{"compound": "amorphous Ga-Zn oxide (Ga:Zn = 1:1)", "system": "O atom (bonded to 1 Ga and 2 Zn; 2.93 Å from the defect) at an O vacancy holding one H (charge -1; as H on metal; the missing O was bonded to 2 Ga and 1 Zn; nearest metals Zn at 1.7 Å, Ga at 1.9 Å, Zn at 2.5 Å, Zn at 3.0 Å and Ga at 3.1 Å)", "method": "HSE06 on r2SCAN geometries", "remark": "such values missed their lab check; a learned potential made the glass; metals trap two of the electrons; includes a lasting rearrangement of the glass; the sign means little, as η is near 1", "¹⁷O C_Q [MHz]": 4.55}
{"compound": "a parallel bilayer of GaSe-type AlS on GaS in AbbA CaaC stacking", "system": "sites lettered from the bottom, anions in capitals, strained to a common lattice", "method": "rev-vdW-DF2", "remark": "not checked against measurements", "E − E(AbbA BccB) [meV per unit cell]": -0.51, "interlayer distance between facing atomic planes [Å]": 3.152, "electrostatic potential difference (vacuum above minus vacuum below) [mV]": 30.3, "rigid-layer shear mode frequency [cm-1]": 18.4, "rigid-layer breathing mode frequency [cm-1]": 35.3}
{"compound": "indium zinc oxide (amorphous, 5 In per 1 Zn)", "system": "O atom (bonded to 3 In; to 4 In without the defect; 2.88 Å from the defect) at an O vacancy holding one H (charge -1; as H on metal; the missing O was bonded to 4 In; nearest metals In at 1.7 Å, In at 2.4 Å, In at 2.4 Å, In at 2.8 Å and Zn at 3.4 Å)", "method": "r²SCAN", "remark": "such values missed their lab check; a learned potential made the glass; metals trap two of the electrons, and in HSE06 such forms are almost never as stable as charge +1; the sign means little, as η is near 1", "¹⁷O C_Q [MHz]": 4.44, "electric-field-gradient (EFG) asymmetry η": 0.99}
{"compound": "SiO2(101) (α-cristobalite, 4.9 single silanols/nm²)", "system": "band of the skeletal bend at N bonded to two C, Hf and Mg (mixed with the Hf-N stretch of N bonded to two C, Hf and Mg; one mode per cell) at the reacting site after the step Mg-O-H* + Hf(NMe2)4 → Mg-O-Hf(NMe2)3* + HNMe2 (earlier: MgCp2 binds at O-H and loses Cp as CpH, then H2O replaces the grafted group's Cp with OH, releasing CpH), 1.6 nm² cell", "method": "GGA-PBEsol", "remark": "not checked against measurements; the product may have lower forms; rough, from few k-points", "in-plane infrared intensity Ix + Iy per cell [km/mol]": 3.0}